Calculated properties

crystal	symmetry	method	bulk modulus [GPa]
hexagonal gadolinium indate	-	r2SCAN meta-GGA	154
BaN2Si	Cmce	r2SCAN meta-GGA	103
Th2Tc2C3 (thorium technetium carbide)	C2/m	r2SCAN meta-GGA	164
TaRe intermetallic	Pm-3m	r2SCAN meta-GGA	299
Mg2Ir6B (magnesium iridium boride)	Fm-3m	r2SCAN meta-GGA	253
Y2GaSn intermetallic	P2_1/m	r2SCAN meta-GGA	72
Mn2CoB2 (manganese cobalt boride)	P4/mbm	r2SCAN meta-GGA	222
S4SeZn5	I-4m2	r2SCAN meta-GGA	76
Hf2ZrSi2 (hafnium zirconium silicide)	Pmc2_1	r2SCAN meta-GGA	146
Tl2MoCl6 (thallium molybdenum chloride)	I4/mmm	r2SCAN meta-GGA	19
Y12Co6Ge (yttrium cobalt germanide)	Im-3	r2SCAN meta-GGA	56
AsI3Pb3	P2_1/m	r2SCAN+rVV10	23
Ta2Ni3Ga	P63/mmc	r2SCAN meta-GGA	220
CaMoO3 (calcium molybdenum oxide)	Pnma	r2SCAN+U	179
Ge8SeTe7	R3m	r2SCAN+rVV10	37
Mo4N3	P63/mmc	r2SCAN meta-GGA	350